AgRh$_{5}$Co$_{6}$Al$_{4}$ (Cm, no. 8)
functional: DFT-PBEsol
remark: doubtful: the cell and its end members may not have kept one structure
Rh$_{3}$Co$_{3}$Al$_{2}$–Ag$_{3}$Co$_{3}$Al$_{2}$ mixing energy (Pm endmembers as reference): 18.36 meV/atom

Ag$_{5}$RhCo$_{6}$Al$_{4}$ (Fmm2, no. 42)
functional: HSEsol
remark: doubtful: it includes the strain energy of another functional's geometry
Rh$_{3}$Co$_{3}$Al$_{2}$–Ag$_{3}$Co$_{3}$Al$_{2}$ mixing energy (Pm endmembers as reference): 22.91 meV/atom